Calculated properties

- bare (0001)-oriented β-Si₃N₄ surface, surface N atom (bonded to 2 Si, and to Al of the adsorbate; 0.3 Å below the adsorbate-free surface's top heavy atom) beside intact adsorbed AlCl3, adsorbate coverage of 0.67 per nm²: r²SCAN ΔSCF on r²SCAN+rVV10 geometries (remark: its lab check passed, but had no case like this; the surface is metastable, as it has a lower form; at best metastable, as a reacted form is lower) BE(N 1s) relative to E_vac of the surface prior to adsorption (single-line experimental calibration) 402.94 eV, N 1s binding energy shift relative to the substrate peak 0.30 eV, initial-state term of ΔEB(N 1s) relative to the substrate line 0.15 eV, ΔBE_final(N 1s) vs. substrate peak 0.15 eV
- amorphous SiO2 with 4.1 OH per nm², N atom (in C6H16HfN2; bonded to 2 C and Hf; one of 2 alike) of the adsorbed product of the step O-H* + O-Hf(NEtMe)3* → (O)2Hf(NEtMe)2* + HNEtMe (earlier: Hf(NEtMe)4 binds at O-H and loses NEtMe as HNEtMe), coverage 0.69 per nm²: HSE06 ΔSCF on r²SCAN+rVV10 geometries (remark: its lab check passed, but had no case like this; one small patch, and a learned potential made the glass; the surface is metastable, as it has a lower form; the product may have lower forms) BE(N 1s) relative to E_vac of the surface prior to adsorption (single-line experimental calibration) 403.29 eV
- clean Ru(0001), N atom (bonded to O, and to 3 Ru of the surface) of intact adsorbed NO, adsorbate coverage of 0.99 per nm²: PBEsol ΔSCF on r²SCAN+rVV10 geometries N 1s core-level binding energy (CLBE, Fermi-level reference, aligned to one measured peak) 400.03 eV
- AlN(10-10), with one NH2 on each top Al and one H on each top N, surface N atom (bonded to 3 Al, and to Al of the adsorbate; 1.7 Å below the adsorbate-free surface's top heavy atom) beside the adsorbed product of the step N-AlMe(OiPr)* + NH3 → N-Al(NH2)(OiPr)* + CH4 (earlier: AlMe2(OiPr) monomer binds at N-H and loses Me as CH4), coverage 1.08 per nm²: r²SCAN ΔSCF on r²SCAN+rVV10 geometries (remark: its lab check passed, but had no case like this; the product may have lower forms) BE(N 1s) relative to E_vac of the surface prior to adsorption (single-line experimental calibration) 400.99 eV, N 1s binding energy shift relative to the substrate peak 0.12 eV, initial-state term of ΔEB(N 1s) relative to the substrate line -0.01 eV, ΔBE_final(N 1s) vs. substrate peak 0.13 eV